According to r2SCAN, CaVO2 (R-3m) (temperature: 300) has a 4-phonon to total scattering rate ratio for heat-carrying modes (phonon BTE, r2SCAN, 300 K) of 5.1 %, a r2SCAN BTE mean free path Λ50 at 50% thermal conductivity accumulation at room temperature of 52.2 nm and a κ_lat/α_linear (r2SCAN, 300 K) of 3.37 MW/m.